We ran r²SCAN+rVV10 on the reaction PH3(g) → PH2* + H* (dissociative adsorption) at the two atoms of the upper terrace's last dimer (bare Si and bare Si) on clean Si(001)-2×1 with rebonded SB steps (4.73 nm² cell) (remark: not checked against measurements; a bare dimer is flat rather than buckled in some state; the steps were kept buckled, though a level form with spins is lower in some methods) and found that its energy of adsorption before reaction, with negative values for bound states is -1.28 eV.
When the reaction O-Zr(NMe2)3* + NH3 → O-Zr(NH2)(NMe2)2* + HNMe2 (co-reactant's ligand exchange; following O-H* + Zr(NMe2)4 → O-Zr(NMe2)3* + HNMe2; the grafted Zr is bonded to one O and one OH of the surface) on SiO2(101) surface (α-cristobalite) bearing 4.9 OH/nm² as single silanols (periodic surface cell, 1.63 nm²) is calculated with r²SCAN+rVV10 (remark: not checked against measurements), the energy of adsorption before reaction, with negative values for bound states is -0.76 eV and the reaction energy at the most stable site found, from separated reactants to separated products is -0.03 eV.
When the reaction BCl3(g) + H* → BCl2* + HCl(g) (exchange with a surface group; the two bonds swap partners) at a surface Ge atom next to Ge on H-passivated Si(001)-(2×1) (periodic surface cell, 2.36 nm²) is calculated with r²SCAN+rVV10 (remark: not checked against measurements), the energy of adsorption before reaction, with negative values for bound states is -0.26 eV, the E(separated products) − E(separated reactants) is 0.53 eV, the reaction energy from separated reactants to adsorbed products, before desorption is 0.38 eV and the product desorption energy is 0.16 eV.
When the etch step (*Ge)2(*GeCl)GeCl + HF(g) → (*Ge)2GeClF + *GeHCl (HF breaking the Ge-Ge dimer bond) on dimerized Ge(100)-(2×1) with one terminal Ge-Cl bond per dimer atom (supercell cross-section 1.28 nm²) is calculated with rev-vdW-DF2//r²SCAN+rVV10 (remark: not checked against measurements), the energy change on adsorption of the intact reactant (negative if bound) is -0.22 eV, the ΔE_rxn from isolated reactants to product is 0.45 eV and the product energy relative to the separated reactants at the best site found is 0.23 eV.
When the ligand transfer F* + AlCl(CH3)2 → CH3* + AlFCl(CH3), which hands CH3 to a top Hf atom (originally bonded to 5 F and 1 O) on amorphous HfO2 with 6.7 F/nm² (1.19 nm^2 surface supercell) is calculated with r²SCAN+rVV10 (remark: not checked against measurements; one patch of a glass that a learned potential made; the surface is metastable, as it has a lower form), the energy of adsorption before the reaction step (negative if bound) is -1.98 eV, the energy of reaction between the separated reactants and the separated products is 0.33 eV, the reaction energy from the separated reactants to the adsorbed products, before desorption is -1.45 eV and the E_des of the gaseous product is 1.79 eV.
We ran rev-vdW-DF2//r²SCAN+rVV10 on the reaction SiCl4(g) → SiCl3* + Cl* (dissociative adsorption; SiCl3 goes to the C atom and Cl to the Si atom) at an atom of a step's edge and the lower terrace's nearest (bare C and bare Si) on otherwise H-terminated 4H-SiC(0001) with bilayer steps (periodic surface cell, 2.62 nm²) (remark: not checked against measurements) and found that its energy of adsorption before reaction, with negative values for bound states is -0.35 eV and its energy of reaction, from isolated reactants to product is -2.31 eV.
When the etch step (*N)2(*NH)Si(NH2) + FNO(g) → (*N)2(*NH)SiF + NH2(NO)(g) (FNO replacing NH2) on β-Si3N4 (0001) slab with 6.0 surface NH2 and 6.0 surface NH per square nanometer (1.50 nm^2 surface supercell) is calculated with r²SCAN+rVV10 (remark: not checked against measurements), the energy of adsorption before the reaction step (negative if bound) is -0.43 eV, the energy of reaction between the separated reactants and the separated products is -1.59 eV, the reaction energy from the separated reactants to the adsorbed products, before desorption is -2.14 eV and the E_des of the gaseous product is 0.55 eV.